DFT results

With PBE, we obtain for Al4P3As (Cm) (-3.6% uniaxial strain along [010]) a cell volume per atom of 21 Å³/atom.
With PBE, we obtain for Sn5Bi3 (R3m) a density of states within about 0.2 eV of the Fermi energy of 0.499 states/eV per atom.
With PBE+U, we obtain for CsF6FeMg (Imma) a lattice parameter a of 7.358 angstrom, a b lattice parameter of 7.491 angstrom and a c-axis length of 10.51 angstrom.
With HSEsol, we obtain for GeTe2 (P42/mnm) a calculated electronic band gap of 0.0 eV. When GeTe2 (amorphous) is measured, the optical gap is 0.85 eV (film, as-deposited, 100 nm thick, Tauc plot).
Calculations on Ge7Si3 (R3m) with PBE (remark: doubtful: it includes the strain energy of another functional's geometry) yield a formation energy of 0.0 eV/atom.
Calculations on MgSe2Zn (R-3m) with vdW-DF-cx yield an E − E(R3m) of 94.14 meV atom⁻¹.
With r²SCAN, we obtain for HfNb4VN6 (P3m1) a density of states within about 0.4 eV of the Fermi energy of 0.517 states/eV per atom.
Calculations on AsI3 (R-3) with rev-vdW-DF2 yield an orientationally averaged effective hole mass (harmonic average) of 0.943 m₀.
With rSCAN, we obtain for InO3Sc (C2/m) an average electron effective mass of 0.43 m₀.
Calculations on CdO2Zn (P3m1) with PBE0 yield a calculated electronic band gap of 2.0 eV.
Calculations on CoFe2Pt (Pmm2) with PBE+rVV10L yield a density of states within about 0.4 eV of the Fermi energy of 0.727 states/eV per atom, an electron spin polarization in an energy window around E_F of -51.56 % and a maximum spin magnetic moment on a single atom of 2.869 μB.
With PBEsol, we obtain for a sheet of CuGaBr4 (+4% biaxial strain in its plane) an average nearest-neighbor distance of 2.561 angstrom, a thickness between the outermost atoms of 2.960 angstrom, a minimum first-shell coordination distance d_min of Br of 2.483 angstrom and a longest Br–X distance (X = first-shell neighbor) of 2.752 angstrom.
Calculations on NiAs-type BiNi (P63/mmc) with PBE yield a cell volume per atom of 20 Å³/atom.
With PBEsol, we obtain for InGa3Al2N6 (Pm) (-1% uniaxial strain along [010]) (remark: doubtful) an orientationally averaged effective hole mass (harmonic average) of 0.506 m₀.
Calculations on BaCaH18Re2 (P-3m1) (+3.6% [0001] uniaxial strain, lateral dimensions fixed) with PET-OMat-S (machine-learned potential) yield a total energy per atom referenced to zero strain of 2.668 meV atom⁻¹ and a σ (uniaxial, tension positive) of 2.447 GPa.
Calculations on AgCuAs2S2 (Pmn21) (+0.5% biaxial strain in the (001) plane) with PBE yield a cell volume per atom of 22 Å³/atom.